Calculations on the H-terminated Ge(110) surface, one H atop each top Ge atom, after Br substitution of 2.2 H nm⁻² (surface area of 1.36 nm² per cell) with r2SCAN+rVV10 (remark: this method missed its lab check on level shifts) yield a HOMO level of the slab's upper half relative to vacuum of -5.08 eV and a vacuum-referenced CBM projected on the upper half of the slab of -4.04 eV.
With HSE06//r2SCAN+rVV10, we obtain for HF/4H-SiC(11$\bar{2}$0) at 11.2 HF nm⁻², from the clean surface (surface area of 1.07 nm² per cell) (remark: a rebuilt layer, which a real surface needn't reach; r2SCAN+rVV10 missed its lab check on level shifts) a HOMO level of the slab's upper half relative to vacuum of -7.81 eV and a vacuum-referenced CBM projected on the upper half of the slab of -3.70 eV.
Calculations on HF-exposed a-HfO$_2$ (initially 6.7 OH/nm²), HF uptake 0.8 nm⁻² (surface area of 1.20 nm² per cell) with HSE06//r2SCAN+rVV10 (remark: a rebuilt layer, which a real surface needn't reach; one patch of a glass that a learned potential made) yield a HOMO level of the slab's upper half relative to vacuum of -6.52 eV and a vacuum-referenced CBM projected on the upper half of the slab of -1.27 eV.
With HSE06//r2SCAN+rVV10, we obtain for the initially clean (1$\bar{1}$02) facet of α-phase Al$_2$O$_3$ with HBr adsorbed to a surface density of 6.6 × 10¹⁴ molecules/cm² (surface area of 1.22 nm² per cell) (remark: a rebuilt layer, which a real surface needn't reach) a HOMO level of the slab's upper half relative to vacuum of -7.75 eV and a vacuum-referenced CBM projected on the upper half of the slab of -2.28 eV.
With r2SCAN+rVV10, we obtain for amorphous Si$_2$N$_2$O with 1.7 NH$_2$/nm², 3.4 OH/nm² and 3.4 NH/nm², after uptake of 5.1 HF/nm² (surface area of 1.18 nm² per cell) (remark: a rebuilt layer, which a real surface needn't reach; one patch of a glass that a learned potential made; the starting surface has a lower form) a HOMO level of the slab's upper half relative to vacuum of -5.99 eV and a vacuum-referenced CBM projected on the upper half of the slab of -0.98 eV.
With HSE06//r2SCAN+rVV10, we obtain for the surface obtained from bare rutile SnO$_2$(110) by removing 0.8 O per nm² and incorporating 2 Br for every O lost (surface area of 1.29 nm² per cell) (remark: sensitive to the slab's thickness) a HOMO level of the slab's upper half relative to vacuum of -7.89 eV and a vacuum-referenced CBM projected on the upper half of the slab of -6.25 eV.
With r2SCAN+rVV10, we obtain for fluorinated bixbyite Y2O3(111), with 3.1 bridging F per nm² (surface area of 1.94 nm² per cell) a HOMO level of the slab's upper half relative to vacuum of -6.03 eV and a vacuum-referenced CBM projected on the upper half of the slab of -1.80 eV.
Calculations on AlN(10$\bar{1}$0) slab, initially bare, with Cl surface coverage of 8.6 atoms per square nanometre (surface area of 0.93 nm² per cell) with HSE06//r2SCAN+rVV10 (remark: a rebuilt layer, which a real surface needn't reach) yield a HOMO level of the slab's upper half relative to vacuum of -8.18 eV and a vacuum-referenced CBM projected on the upper half of the slab of -2.86 eV.